crystal, space group, system, method, remark, result
monoclinic HfO2, #14, "C_O-Si_Hf complex, charge -1, spin 1/2, on the O site with 4 Hf at a mean 2.20 Å, about C1 symmetry, nucleus: Hf with 6 O at 2.02 to 2.31 Å and 1 C at 2.33 Å, 2.33 Å from the atom with the most spin", HSE06, this charge is never the stable one, site spin magnetisation (Voronoi-cell integration) 0.018 electrons; spin-up minus spin-down p occupation in the atom's PAW sphere 0.001 electrons; d-projected spin magnetization within the atom's PAW sphere 0.008 electrons
amorphous In-Zn oxide (In:Zn = 1:5), -, "O atom (of a hydroxyl; neighbours Zn at 2.01 Å (which has 4 O), Zn at 2.14 Å (4 O), In at 2.49 Å (6 O); H at 0.976 Å; 0.98 Å from the defect) at interstitial H (charge +1; as a hydroxyl; nearest metals Zn at 2.4 Å, Zn at 2.4 Å, Zn at 2.6 Å, Zn at 2.6 Å and In at 2.7 Å)", r²SCAN, "not checked against measurements; a learned potential made the glass; without the cell's charged background, about 0.2 eV higher per unit of positive charge; with the core hole its sign may differ", O 1s XPS binding energy shift (initial-state approximation) referenced to the mean of all O sites in the defect-free film 1.26 eV; initial-state ΔBE(O 1s) vs. the same atom without the defect 1.36 eV
"Li-Si codoped zincblende AlN with 12.5% and 25% of the cations replaced, respectively", -, "no applied stress, one SQS realization with cell contents Al30Si12Li6N48", LDA, not checked against measurements, cell parameter a 4.299 Å
beta-Ga2O3, #12, "Ca_Ga-Hf_Ga complex, charge +1, spin 1/2, on the Ga site with 6 O at a mean 2.00 Å and the Ga site with 6 O at a mean 2.00 Å, about C1 symmetry, nucleus: Ga with 4 O at 1.80 to 1.91 Å, 1.91 Å from the atom with the most spin", DD-PBE0 on HSE06 geometries, the isotropic part lacks core polarization, gallium-69 contact hyperfine constant -72.5 MHz; Ga-69 dipolar hyperfine constant A_dip (A∥ = A_iso + 2A_dip) 1.89 MHz
the reaction W((CH3)3CN)2(N(CH3)2)2(g) + 2 AlH3(N(CH3)3)(g) → W(s) + 2 AlH3(g) + 6 CH3NCH2(g) + 3 C2H6(g), -, -, ωB97M-V with measured sublimation enthalpies, this method missed its lab check, ΔrH(298 K) 7.10 eV
wurtzite AlN, -, "Sc_Al-N_i complex, charge -1, atom: Sc with 5 N at 2.05 to 2.11 Å, part of the defect", r²SCAN, -, Sc Bader charge q (ground state) 1.82 e
bixbyite Dy2O3, -, Pd_i, HSE06, a lower state may be missing; this method missed its lab check on levels, "ZPL energy for hole capture by the 0 charge state 2.95 eV; relaxation energy E_rel (hole capture, initial charge 0) 1.90 eV; peak emission energy Eem for hole capture at charge 0 (if radiative) 1.05 eV; PL FWHM (300 K, hole capture, initial charge 0) 0.78 eV"
protolytic elimination of CH3OH from SiH2(OCH3)2 + H2 to form SiH3OCH3 in the gas phase, -, -, transition-state theory with Eckart tunneling on r²SCAN-D4//ωB97X-D3(BJ), the same calculation in ωB97M-V missed its lab check on rates, "log10 rate constant (cm3 molecule-1 s-1, 100 °C, high-P limit) -40.9; log10 rate constant (cm3 molecule-1 s-1, 200 °C, high-P limit) -34.8; log10 rate constant (cm3 molecule-1 s-1, 300 °C, high-P limit) -30.8; log10 rate constant (cm3 molecule-1 s-1, 400 °C, high-P limit) -28.0"
cleavage of the Si–O bond of Si(OH)3-OH by F⁻ in water, -, "associative pathway, 4 additional explicit waters, etchant concentration 1 mol/L", PBE0-D3(BJ)/SMD//B3LYP-D4, this method missed its lab check; the change with temperature is unreliable, per-bond log10 TST rate (rate in s⁻¹) for 1 M etchant at T = 80 °C 1.0
V_O–H complex near the m-HfO2(001)/a-SiO2 interface, -, "a-SiO2 side of interface 1, d = 2.0 Å", r²SCAN, one site in one model; shallow levels aren't counted; the passivant doesn't stay bonded at the defect; includes a wider rearrangement of the stack, thermodynamically stable charge state at EF = E_VBM of monoclinic HfO2 3 e; stable q for EF = CBM of monoclinic HfO2 -1 e
amorphous gallium-zinc oxide (1:1 Ga:Zn), -, "O atom (neighbours Ga at 1.86 Å (which has 5 O), Zn at 1.93 Å (4 O), Zn at 1.95 Å (5 O); 3.22 Å from the defect) at an O vacancy (charge +2; the missing O was bonded to 1 Ga and 3 Zn; nearest metals Ga at 2.5 Å, Zn at 2.6 Å, Zn at 2.7 Å, Zn at 2.8 Å and Ga at 3.6 Å)", LAK with a full core hole on r²SCAN geometries, such values missed their lab check; a learned potential made the glass; includes a lasting rearrangement of the glass, oxygen K-edge absorption threshold shift ΔE relative to the same atom in the absence of the defect -0.97 eV; O K-edge absorption centroid shift relative to the same atom without the defect -0.07 eV
(0001) surface of β-Si3N4 bearing 6.0 NH2 and 6.0 NH per square nanometer, -, "band of the bend of NH bonded to two Si (mixed with the antisymmetric Si-N stretch of NH bonded to two Si; the 2nd highest in wavenumber of 3 such; one mode per cell) at the reacting site after the step N-HfCl3* + NH3 → N-HfCl2(NH2)* + HCl (earlier: HfCl4 binds at N-H and loses Cl as HCl), 1.5 nm² surface cell", rev-vdW-DF2, such values missed their lab check in r2SCAN+rVV10; the product may have lower forms, harmonic vibrational wavenumber ν̃ 1122 cm-1